| crystal | space group | system | method | result |
|---|---|---|---|---|
| triclinic NaGaSe₂S₂ | No. 1 | - | r2SCAN+rVV10 | mass per unit volume 3.63 g/cm^3; atomisation energy per atom 3.19 eV/atom |
| AgCuF8 | Imm2 | - | GGA-PBE | ΔH_f -0.87 eV/atom |
| cubic WF₃ | No. 227 | - | r2SCAN+U+rVV10 | maximum atomic magnetic moment μ_max 1.51 μB; volume magnetization μ_0M 0.00 T; energy gain of the FM state over the most stable alternative spin configuration -17 meV per magnetic atom |
| tetragonal SrCrCl₄ | No. 140 | double counting: following, kelvin: 600 | PBEsol+DMFT at 600 K | share of the density of states projected onto magnetic ions at the poorer gap edge in dynamical mean-field theory (0 if there is no gap or a wide band sets it) 78 %; mean persistent Cr moment (DMFT) 4.0 μB |